First-principles data

1. gaseous SiMe3Cl, name: chlorotrimethylsilane: G0W0@ωB97X-D3(BJ)//ωB97X-D3(BJ) negative of the energy of occupied level 7 relative to vacuum, counted from the highest, degenerate levels grouped 16.3 eV
2. hydroxylated α-quartz SiO2(10-10) with 7.6 vicinal silanol groups per nm², C atom (bonded to 3 H and Al; C-Al 1.97 Å) of intact adsorbed AlMe3, 0.76 nm⁻² coverage: HSE06 ΔSCF on r2SCAN+rVV10 geometries (remark: its lab check passed, but had no case like this) C 1s core-level binding energy (CLBE, from the surface's pre-adsorption vacuum level, aligned to one measured peak) 288.34 eV
3. the reaction Ru(dmbd)(CO)3* → Ru(CH3C(CH2)C(CH2)CH2)(CO)3* + H* on Al-terminated RuAl(100) precovered with 1.2 dmbd per nm², 1.61 nm² cell, dmbd: 2,3-dimethylbutadiene: rev-vdW-DF2 (remark: this method missed its lab check on clean surfaces' barriers; the barrier may be far too high, as the path may not begin at the reactant's lowest pose; it binds differently on the clean surface) ΔE_a,app (covered − clean), with gas-phase reference states 0.78 eV
4. interstitial H in amorphous In-Si-Zn oxide (In:Si:Zn = 3:1:2), 145-atom sample no. 6: DD-PBE0 (remark: a learned potential made the glass; the activation energy is too high, to judge by measurements on In-Ga-Zn oxides) effective long-range hopping barrier with the deepest site as energy zero, charge +1 1.19 eV